Simulation summary

Calculations on K3GaSe3 (P21/c) with r²SCAN+rVV10 yield a C11 of 35.6 GPa, a C12 of 9.2 GPa, a C13 of 18.8 GPa, a C22 of 25.7 GPa, a C23 of 13.2 GPa and a C33 of 40.6 GPa.

With r²SCAN, we obtain for Ba2Ru2Ge2N (No. 12) a formation energy per atom of -0.61 eV per atom.

With r²SCAN+rVV10, we obtain for Sn3Bi3Sb (No. 2) an average Sn Bader charge of 0.11 e, an average Bi Bader charge of -0.03 e and an average Sb Bader charge of -0.25 e.

Calculations on MgZnSnO4 (Imma) with r²SCAN yield a Pugh's ratio B/G of 2.06, a longitudinal wave speed c_L of 6.74 km/s, a transverse sound velocity of 3.66 km/s, an average elastic wave velocity v_m of 4.08 km/s, a Debye temperature θ_D of 539 K and a minimum lattice thermal conductivity of 1.5 W m-1 K-1.

Calculations on Y2Au5Si3 (Cmc21) with r²SCAN yield a mean Bader basin volume V_Bader of Y of 14.7 Å3, a mean Bader basin volume V_Bader of Au of 22.6 Å3 and a mean Bader basin volume V_Bader of Si of 14.8 Å3.

Calculations on Fr2RbPuCl6 (Fm-3m) with HSE06 yield a calculated E_g of 3.77 eV.

Calculations on Mg2Ge2As3P (C2) with GW (G0W0@r²SCAN) yield a calculated E_g of 1.98 eV.

With r²SCAN, we obtain for CaVAsO6 (No. 163) a modulus of the vanadium nuclear quadrupole coupling e²Qq/h of 1.98 MHz, a highest pure quadrupole resonance frequency of vanadium of 0.424 MHz, an EFG V_zz (As) of -0.27 ×10²¹ V/m², an asymmetry parameter of the electric field gradient at As of 0.00, a modulus of the arsenic nuclear quadrupole coupling e²Qq/h of 2.00 MHz and a highest pure quadrupole resonance frequency of arsenic of 0.999 MHz.

Calculations on beta-mercurous molybdate with r²SCAN+rVV10 yield a distance between the nearest molybdenum and oxygen atoms of 1.74 Å and a distance between the nearest mercury and oxygen atoms of 2.16 Å.

Calculations on NaV(AsO4)(CO3) (P21) with r²SCAN+U yield a distance between the nearest carbon and oxygen atoms of 1.22 Å, a distance between the nearest arsenic and oxygen atoms of 1.67 Å, a distance between the nearest vanadium and oxygen atoms of 1.78 Å and a distance between the nearest sodium and oxygen atoms of 2.29 Å.

With r²SCAN, we obtain for Gd4BC2Br3 (No. 11) a distance between the nearest boron and carbon atoms of 1.57 Å, a distance between the nearest gadolinium and carbon atoms of 2.41 Å and a distance between the nearest gadolinium and bromine atoms of 2.92 Å.

With r²SCAN, we obtain for K3(CO3)F (No. 167) an in-plane (ab) electron effective mass of 0.62 m_0 and an effective electron mass in the c direction of 0.54 m_0.